DFT results

* monoclinic NbWSe4 (space group Cm, #8): PBE+D3(BJ) V/N 20.2 Å³/atom
* W3S4Se2 (space group Cm): PBE+D3(BJ) V/N 18.1 Å³/atom
* zinc telluride(110) surface, thickness t = 8.7 Å: GGA-PBE specific surface energy 0.24 J m⁻² [measured: surface energy = 0.56 J/m² ((110) face, fracture energy, fracture experiments)]
* tetragonal CoNiAl2 (space group P4/mmm, #123): MACE-MPA-0 (machine-learned potential) V/N 11.8 Å³/atom